DFT results

Formula	Space group	Theory	Formation energy referenced to the Pm-3m phases of SrPb3 and CaPb3 [meV/atom]
SrCaPb6	P4/mmm	DFT (PBE)	0.136